First-principles data

CsGaH2 [No. 63] was studied in PET-OMAD-S (machine-learned potential), where its volume equals 21.5 Å³ per atom.
WTa2S2Se4 [No. 8] was studied in DFT (LDA) (remark: doubtful: it includes the strain energy of another functional's geometry), where its formation energy equals -0.89 eV per atom.
antiperovskite Er3InC [Pm-3m] was studied in MACE-MPA-0 (machine-learned potential) (remark: not the ground state), where its formation energy equals -0.57 eV per atom.
Sr2Cu3Sn [R-3m] was studied in PET-OMat-S (machine-learned potential) (remark: without LO-TO splitting), where its highest zone-center phonon frequency equals 153 cm⁻¹.
Within DFT (r2SCAN), RbNiAsF6 [No. 143] is found to have a largest spin moment on one atom of 1.729 μB.
Within hybrid DFT (HSE06), PdGa5 [No. 189] is found to have a lowest optical phonon at the zone centre (negative if imaginary) of 33.07 cm⁻¹.
Within DFT-PBEsol, HfZrCN [No. 31] is found to have a formation energy of -1.03 eV per atom.
PbCd2Se3 [No. 44] was studied in DFT (r2SCAN), where its highest zone-centre vibration of the computed cell equals 178.4 cm⁻¹.
Within SevenNet-0 (machine-learned potential), BeCdZn2Se4 [No. 160] is found to have a formation energy of -0.66 eV per atom.
Within r2SCAN+D3(BJ), YBiO2I2 [No. 99] ((001) plane strained biaxially by +3%) is found to have a strain normal to the (001) plane of -2.828 %.
Within DFT-PBEsol, Al5P4As [No. 82] is found to have a static dielectric constant of 10.7.
Within hybrid DFT (HSE06), HfNiCuIn [No. 216] (remark: doubtful: it includes the strain energy of another functional's geometry) is found to have a formation energy of -0.38 eV per atom.
zincblende beryllium sulphide ((110) plane strained biaxially by +2%) was studied in hybrid DFT (HSE06), where its calculated smallest direct gap equals 6.427 eV.
Within TM, L12 TaRh3 ([110]–[001] shear strain: +4.5%) is found to have a density of states within about 0.2 eV of the Fermi level of 0.512 states/eV per atom, a mean Fermi velocity of 5.297 10⁵ m/s, an energy relative to the unstrained cell of 19.46 meV/atom and a shear stress of 9.585 GPa.
Within PET-MAD-S 1.6 (machine-learned potential), IrPdCuGa [No. 216] (remark: without LO-TO splitting) is found to have a highest zone-center phonon frequency of 219 cm⁻¹.
CaZnW2O8 [No. 82] was studied in AM05, where its mean electronic relative permittivity equals 4.482, its long-wavelength refractive index (mean over directions) equals 2.117 and its birefringence (extraordinary less ordinary index) equals 0.001.
Na2In2S3Se [No. 5] was studied in DFT (r2SCAN), where its lowest optical phonon at the zone centre (negative if imaginary) equals 69.08 cm⁻¹.
Within DFT-PBEsol, SrAl2Te4 [No. 97] (-2.25% biaxial strain parallel to (001), zero out-of-plane strain) (remark: without LO-TO splitting) is found to have a highest zone-center phonon frequency of 345 cm⁻¹.
Within DFT (r2SCAN), Pb3SnSe4 [No. 12] (remark: without LO-TO splitting) is found to have a highest zone-center phonon frequency of 144 cm⁻¹.
Within hybrid DFT (HSE06), Ta2CSn [No. 166] is found to have a volume of 15.8 Å³ per atom.
Within DFT-PBEsol, Mn5SbAs4 [Immm] is found to have a formation energy of 0.04 eV per atom.
NiB [Cmcm] was studied in DFT (LDA), where its density of states within about 0.2 eV of the Fermi level equals 0.276 states/eV per atom and its mean Fermi velocity equals 4.651 10⁵ m/s.
Within AM05+SOC, MoPtAl2 [P4/mmm] is found to have a volume of 14.4 Å³ per atom.
Ca2AgIn [No. 123] was studied in PET-MAD-S 1.6 (machine-learned potential) (remark: without LO-TO splitting), where its highest zone-center phonon frequency equals 175 cm⁻¹.